First-principles data

formula	case	method	remark	quadrupole coupling C_Q of ⁶⁷Zn [MHz]
a-InGaZnO₄ (cooling rate 3 K/ps)	Zn atom (bonded to 4 O; 3.04 Å from the defect) at interstitial H (charge -1; as H on metal; nearest metals In at 1.8 Å, Ga at 2.7 Å, Zn at 2.9 Å, Ga at 2.9 Å and In at 2.9 Å)	LAK on r2SCAN geometries	such values missed their lab check; a learned potential made the glass; usually not the lowest form at this charge; includes a lasting rearrangement of the glass	21.7